Calculated properties

monoclinic ordered SrGe2Te2.5S0.5 [C2/m, no. 12] / PBEsol / mean atomic volume 28.1 Å3/atom